α-cristobalite SiO2(101) at a hydroxyl coverage of 4.9 nm⁻² (one OH per silanol Si), reaction Sn-O-H* + GaMe3 → Sn-O-GaMe2* + CH4 (next cycle's ligand exchange; following O-H* + SnCl4 → O-SnCl3* + HCl and then O-SnCl3* + H2O → O-SnCl2(OH)* + HCl and then O-SnCl2(OH)* + H2O → O-SnCl(OH)2* + HCl and then O-SnCl(OH)2* + H2O → O-Sn(OH)3* + HCl; the grafted Sn is bonded to one O and one OH of the surface), 1.63 nm² cell | transition-state theory on HSE06-D3(BJ)//r2SCAN+rVV10 (remark: r2SCAN+rVV10 missed its lab check on barriers; the starting surface has a lower form) | log10 of the rate constant of crossing the barrier in s⁻¹ (from the adsorbed state, 300 °C) 5.8 | log10 of the rate constant of crossing the barrier in s⁻¹ (from the adsorbed state, 400 °C) 6.7